First-principles data

Task: estimate the r2SCAN+rVV10 result for BaGeO(TeO3)2 (space group Ama2, orthorhombic).
Answer: density 6.11 g/cm^3, formation energy with respect to competing phases 60 meV atom⁻¹ and cohesive energy 4.60 eV/atom

Task: estimate the r2SCAN+DMFT at 600 K with no U on the anions result for lithium nickel oxide (LiNi12O13) (space group R-3, rhombohedral) (double counting: following, bands: r2scan, kelvin: 600, wavelength: 5000).
Answer: paramagnetic gap from the DMFT optics calculation 0.0 eV, DMFT-calculated reflectivity R at λ = 5000 nm 70 %, α(5000 nm) from DMFT 12.2 per μm, conductivity spectral weight from 0 to 0.5 eV in DMFT, normalised to its band-theory value 6 %, solar-weighted absorptance of a smooth, flat surface from dynamical mean-field theory 86 % and T_vis of a 10 nm metal film from DMFT 87 %

Task: estimate the r2SCAN+rVV10 result for PbBiTeI3 (space group P-4m2, tetragonal).
Answer: magnetic moment per atom 0.00 Bohr magnetons per atom

Q: What does DFT-r2SCAN give for copper telluride (Cu5Te4) (space group Pmm2, orthorhombic)?
A: The heat of formation is -0.08 eV/atom.

Q: What does DFT-r2SCAN give for copper gold aluminum telluride (CuAuAl2Te4) (space group I-4, tetragonal)?
A: The density is 5.98 g/cm^3, the formation energy with respect to competing phases is 21 meV atom⁻¹ and the cohesive energy is 3.33 eV/atom.

Task: estimate the DFT-r2SCAN result for a (1 0 0) slab of niobium gallium silicide (NbGaSi) (space group Fdd2, orthorhombic).
Answer: surface energy σ 1.97 J/m^2

Task: estimate the DFT-HSE06 result for LiBiS2 (space group Pnma).
Answer: computed energy band gap 2.26 eV

Task: estimate the r2SCAN+U result for lanthanum copper oxide (La2Cu2O5) (space group Pnma, orthorhombic).
Answer: computed energy band gap 1.42 eV

Task: estimate the DFT-r2SCAN result for Cs2ZnAlAs2Br (space group I-4m2, tetragonal).
Answer: heat of formation -1.03 eV/atom

Task: estimate the DFT-r2SCAN result for Ti5C4H (space group P3m1, trigonal).
Answer: modulus of rigidity 157 GPa and Young's modulus 379 GPa

Q: What does TASK give for zinc beryllium telluride (ZnBe3Te4) (space group I2_12_12_1, orthorhombic)?
A: The TASK-calculated energy separation between the lowest direct gap and the fundamental gap is 0.15 eV.

Task: estimate the DFT-r2SCAN result for Tl2Pd5Se6 (space group P42/mnm) (temperature: 300).
Answer: four-phonon contribution to the total scattering rate of heat-carrying phonons at 300 K (BTE, r2SCAN) 11.7 % and phonon mean free path at which the normalized cumulative κ_L reaches 0.5 (BTE with r2SCAN, T = 300 K) 15.1 nm

Task: estimate the DFT-r2SCAN result for lanthanum bismuth aluminum sulfide (LaBi2Al5S12) (space group I4_1/acd, tetragonal).
Answer: average volume per atom 21.5 A^3/atom

Task: estimate the DFT-r2SCAN result for W5O12F2 (space group Cmmm, orthorhombic).
Answer: heat of formation -2.22 eV/atom

Task: estimate the DFT-r2SCAN result for BaScSnWO5N (space group Cm).
Answer: magnetic moment per atom 0.00 Bohr magnetons per atom

Task: estimate the perturbation theory (r2SCAN) result for scandium indium sulfide (Sc3InS6) (space group R3, rhombohedral).
Answer: ion-clamped dielectric constant passed to AMSET 7.6

Q: What does DFT-r2SCAN give for a (0 0 1)-oriented ordered Mg0.8Cd0.2S surface (space group I4/m, tetragonal)?
A: The surface energy σ is 0.46 J/m^2.

Q: What does DFT-r2SCAN give for monoclinic europium(II) orthosilicate (temperature: 300) (remark: without scattering by spins)?
A: The largest principal value of the r2SCAN BTE lattice thermal conductivity tensor at 300 K is 2.03 W/m-K, the directionally averaged lattice thermal conductivity κ_l at 300 K for a monoisotopic composition (Peierls–Boltzmann equation, r2SCAN) is 1.67 W/m-K, the lattice thermal conductivity along the a axis at 300 K from the Boltzmann transport equation with r2SCAN is 1.48 W/m-K, the κ_lat,b (300 K, BTE, r2SCAN) is 2.03 W/m-K and the c-axis lattice thermal conductivity at 300 K from the Boltzmann transport equation with r2SCAN is 1.47 W/m-K.

Task: estimate the r2SCANh result for strontium gallium arsenide (Sr3Ga2As4) (space group C2/c, monoclinic).
Answer: high-frequency dielectric constant 8.66, lowest zone-center optical phonon frequency 54 cm-1 and maximum phonon frequency ω_max at Γ (with NAC) 257 cm-1

Task: estimate the r2SCAN, from the elastic constants result for zirconium tungsten nitride (ZrW2N4) (space group Cc, monoclinic).
Answer: polycrystalline P-wave velocity V_P 6.51 km s⁻¹, polycrystalline transverse sound velocity 3.53 km s⁻¹ and Θ_D (elastic) 510 K

Q: What does DFT-r2SCAN give for lead manganese oxide (Pb2Mn3O8) (space group P2_13, cubic) (remark: the magnetic order is undecided)?
A: The maximum local magnetic moment is 2.44 μB, the magnetisation μ_0M is 0.00 T and the energy of the lowest non-ferromagnetic order relative to the ferromagnetic state is -9 meV per magnetic atom.

Q: What does Boltzmann equation in r2SCAN+U give for copper tungsten oxide (Cu3WO6) (space group Pa-3, cubic) (temperature: 300) (remark: without scattering by spins)?
A: The isotropically averaged lattice contribution to the thermal conductivity at 300 K (DFT+U, r2SCAN functional) is 1.60 W/m-K, the lowest directional κ_L at 300 K (r2SCAN+U, phonon BTE) is 1.60 W/m-K and the ratio of κ_ph along the most conductive direction to that along the least conductive (300 K, Boltzmann equation, r²SCAN+U) is 1.00.

Q: What does r2SCAN+rVV10 give for (ClF2)(PF6) (space group C2/c, monoclinic)?
A: The modulus of rigidity is 7 GPa and the Young's modulus is 17 GPa.

Task: estimate the r2SCAN+U result for Sm2Gd2Cu2TiO10 (space group P2_1, monoclinic).
Answer: density 7.51 g/cm^3

Task: estimate the an independent-particle absorption spectrum (r2SCAN+rVV10, shifted to HSE06's gap) result for cesium cadmium telluride (Cs6Cd6Te11) (space group Pmc2_1, orthorhombic) (gap: HSE06, wavelength: 589, thickness: 500).
Answer: computed energy of the absorption threshold above the fundamental gap 0.43 eV, real part of the complex refractive index at 589 nm 2.87 and 589 nm birefringence 0.844

Task: estimate the r2SCAN+rVV10 result for La4Be5B11O27F (space group P1, triclinic).
Answer: modulus of rigidity 121 GPa and Young's modulus 296 GPa

Task: estimate the DFT-r2SCAN result for lithium palladium hydride (Li2PdH3) (space group C2/m, monoclinic).
Answer: modulus of rigidity 36 GPa and Young's modulus 89 GPa

Q: What does r2SCAN+rVV10 give for MgZnSi2P4 (space group I-4, tetragonal)?
A: The density is 2.83 g/cm^3, the formation energy with respect to competing phases is 17 meV atom⁻¹ and the cohesive energy is 3.85 eV/atom.

Task: estimate the r2SCAN, Reuss's bound at 300 K result for the Zr-Fe compound ZrFe5 (space group F-43m, cubic).
Answer: bulk modulus (Reuss bound) at 300 K calculated with r²SCAN 155.2 GPa

Task: estimate the AMSET, without screening, in r2SCAN with spin-orbit coupling result for Sn3TeSe2 (space group Pnma, orthorhombic) (temperature: 600, carriers: electrons, doping: 19).
Answer: Seebeck coefficient calculated with AMSET at 600 K and an electron concentration of 10¹⁹ cm⁻³ -370 μV/K

Q: What does r2SCAN+rVV10 give for C4H11NBr2 (space group Pnma, orthorhombic)?
A: The modulus of rigidity is 7 GPa and the Young's modulus is 17 GPa.

Task: estimate the DFT-r2SCAN result for a (0 0 1)-oriented ordered Mg0.5Cd0.5P2 surface (space group Pc, monoclinic).
Answer: surface energy σ 0.52 J/m^2